At the ωB97X-D3(BJ) level, the product complex (PC) for the ligand exchange ReCl5(g) + SiH2I2(g) → ReCl4I(g) + SiH2ClI(g) (on the triplet surface) shows a scissile Re–Cl bond distance of 4.28 Å, a Mayer bond order of the reaction's scissile Re–Cl bond of 0.00, a scissile Si–I bond distance of 3.87 Å, a Mayer bond order of the reaction's scissile Si–I bond of 0.00, a rhenium–iodine distance for the bond that the reaction forms of 2.51 Å and a MBO(Re–I) for the bond formed during the reaction of 1.29.